DFT results

At the PET-OMat-S (machine-learned potential) level, silver indium diselenide (AgInSe₂) in Pmn2₁ shows a θD from elastic constants of 163.7 K. In experiments on AgInSe2 (chalcopyrite, I-42d), the Debye temperature is 138 K (single crystal).